Calculated properties

Q: What does CCSD(T)//ωB97X-D3(BJ) give for the gas-phase dissociative ionization e⁻ + Ru(allyl)(CO)2 → Ru(CO)2 + allyl⁺ + 2 e⁻ (remark: not checked against measurements)?
A: The 0 K thermochemical threshold energy is 11.21 eV.

Task: estimate the CCSD(T)//ωB97X-D3(BJ) result for the gas-phase dissociative ionization e⁻ + SiMe3(NHtBu) → SiMe3 + NHtBu⁺ (rearranged) + 2 e⁻ (remark: not checked against measurements).
Answer: 0 K thermochemical threshold energy 9.44 eV

Q: What does PBE0-D3(BJ)//ωB97X-D3(BJ) give for the gas-phase dissociative ionization e⁻ + VCl3(NEt2) → VCl2(NEt2) + Cl⁺ + 2 e⁻ (remark: not checked against measurements; a structure keeps a stray imaginary mode)?
A: The 0 K thermochemical threshold energy is 16.29 eV.

Task: estimate the ωB97M-V//ωB97X-D3(BJ) result for the gas-phase ion-pair formation e⁻ + AlMe2(NC4H8) → AlMe2⁻ + NC4H8⁺ (rearranged) + e⁻ (ligand: pyrrolidino) (remark: not checked against measurements).
Answer: 0 K thermochemical threshold energy 8.37 eV

Q: What does PBE0-D3(BJ)//ωB97X-D3(BJ) give for the gas-phase dissociative electron attachment e⁻ + MnCp(CO)(SMe2) → MnCp(SMe2)⁻ (as loosely held pieces) + CO (remark: not checked against measurements)?
A: The 0 K thermochemical threshold energy is 0.65 eV.

Q: What does PBE0-D3(BJ)//ωB97X-D3(BJ) give for the gas-phase ion-pair formation e⁻ + AsH(NEt2)2 → AsH(NEt2)⁻ + NEt2⁺ (rearranged) + e⁻ (remark: not checked against measurements)?
A: The 0 K thermochemical threshold energy is 6.39 eV.

Task: estimate the ωB97M-V//ωB97X-D3(BJ) result for the gas-phase dissociative ionization e⁻ + TiCl3(hmds) → TiCl3 + hmds⁺ (rearranged) + 2 e⁻ (hmds: bis(trimethylsilyl)amido) (remark: not checked against measurements).
Answer: 0 K thermochemical threshold energy 9.13 eV

Task: estimate the B2GP-PLYP-D3(BJ)//ωB97X-D3(BJ) result for the gas-phase dissociative ionization e⁻ + MgCpPh → MgPh + Cp⁺ + 2 e⁻ (remark: not checked against measurements).
Answer: 0 K thermochemical threshold energy 11.80 eV

Task: estimate the CCSD(T)//ωB97X-D3(BJ) result for the dissociative (e,2e) ionization of gas-phase Co(CO)(NO)(N₂) to CO⁺ and neutral Co(NO)(N₂) (remark: not checked against measurements; some of this molecule's thresholds have a large triples correction).
Answer: 0 K thermochemical threshold energy 15.68 eV

Q: What does PBE0-D3(BJ)//ωB97X-D3(BJ) give for the gas-phase dissociative electron attachment e⁻ + TiCl3(Me-amd) → TiCl2(Me-amd)⁻ + Cl (Me-amd: N,N'-dimethylacetamidinato) (remark: not checked against measurements)?
A: The 0 K thermochemical threshold energy is 2.62 eV.

Q: What does B2GP-PLYP-D3(BJ)//ωB97X-D3(BJ) give for the gas-phase dissociative ionization e⁻ + SeH(NEt2) → Se(NEt2)⁺ + H + 2 e⁻ (remark: not checked against measurements)?
A: The 0 K thermochemical threshold energy is 10.01 eV.

Q: What does CCSD(T)//ωB97X-D3(BJ) give for the gas-phase dissociative electron attachment e⁻ + MgCl(OSiMe3) → MgCl + OSiMe3⁻ (remark: not checked against measurements)?
A: The 0 K thermochemical threshold energy is 2.06 eV.

Task: estimate the B2GP-PLYP-D3(BJ)//ωB97X-D3(BJ) result for the gas-phase dissociative ionization e⁻ + Pt(MeCp)Me2(NH2) → Pt(MeCp)Me(NH2)⁺ + CH3 + 2 e⁻ (remark: not checked against measurements).
Answer: 0 K thermochemical threshold energy 7.97 eV

Q: What does PBE0-D3(BJ)//ωB97X-D3(BJ) give for the gas-phase ion-pair formation e⁻ + TiCl3(dmp) → TiCl2(dmp)⁺ + Cl⁻ + e⁻ (dmp: 3-dimethylaminopropyl) (remark: not checked against measurements)?
A: The 0 K thermochemical threshold energy is 6.54 eV.

Q: What does PBE0-D3(BJ)//ωB97X-D3(BJ) give for the gas-phase dissociative ionization e⁻ + Cu(acac)(py) → Cu(acac) + pyridine⁺ + 2 e⁻ (acac: acetylacetonato, py: pyridine) (remark: not checked against measurements)?
A: The 0 K thermochemical threshold energy is 10.31 eV.

Q: What does ωB97M-V//ωB97X-D3(BJ) give for the gas-phase dissociative ionization e⁻ + Mg(tBu)2 → Mg(tBu)⁺ + tBu + 2 e⁻ (remark: not checked against measurements)?
A: The 0 K thermochemical threshold energy is 8.16 eV.

Task: estimate the B2GP-PLYP-D3(BJ)//ωB97X-D3(BJ) result for the gas-phase dissociative ionization e⁻ + SbCl3(thf) → SbCl3 + THF⁺ + 2 e⁻ (thf: tetrahydrofuran) (remark: not checked against measurements).
Answer: 0 K thermochemical threshold energy 9.82 eV

Q: What does B2GP-PLYP-D3(BJ)//ωB97X-D3(BJ) give for the gas-phase ion-pair formation e⁻ + AsCl2(OiPr) → AsCl2⁻ + OiPr⁺ (rearranged) + e⁻ (remark: not checked against measurements; a ground state's spin is unsure)?
A: The 0 K thermochemical threshold energy is 7.22 eV.

Q: What does ωB97M-V//ωB97X-D3(BJ) give for the gas-phase ion-pair formation e⁻ + Ta(NMe2) → Ta⁻ + NMe2⁺ (rearranged) + e⁻ (remark: not checked against measurements; an atom's spin-orbit lowering may be too small)?
A: The 0 K thermochemical threshold energy is 9.38 eV.

Task: estimate the PBE0-D3(BJ)//ωB97X-D3(BJ) result for the gas-phase ion-pair formation e⁻ + Ga(NMe2)3 → Ga(NMe2)2⁻ + NMe2⁺ (rearranged) + e⁻ (remark: not checked against measurements).
Answer: 0 K thermochemical threshold energy 7.33 eV

Task: estimate the ωB97M-V//ωB97X-D3(BJ) result for the gas-phase dissociative ionization e⁻ + Fe(iPr-amd)2 → Fe(iPr-amd)⁺ + iPr-amd + 2 e⁻ (iPr-amd: N,N'-diisopropylacetamidinato) (remark: not checked against measurements).
Answer: 0 K thermochemical threshold energy 10.03 eV

Q: What does r²SCAN-D4//ωB97X-D3(BJ) give for the gas-phase ion-pair formation e⁻ + Te(NEt2)(OH) → Te(NEt2)⁺ + OH⁻ + e⁻ (remark: not checked against measurements; a ground state's spin is unsure)?
A: The 0 K thermochemical threshold energy is 8.19 eV.

Task: estimate the ωB97M-V//ωB97X-D3(BJ) result for the gas-phase dissociative ionization e⁻ + Cu(nacnac)(C2H4) → Cu(nacnac)⁺ + C2H4 + 2 e⁻ (nacnac: N,N'-dimethyl-2,4-pentanediiminato) (remark: not checked against measurements).
Answer: 0 K thermochemical threshold energy 7.93 eV

Q: What does ωB97M-V//ωB97X-D3(BJ) give for electron-impact ion-pair formation from gas-phase BH₂(NiPr₂) giving BH(NiPr₂)⁺ and H⁻ (remark: not checked against measurements)?
A: The 0 K thermochemical threshold energy is 9.48 eV.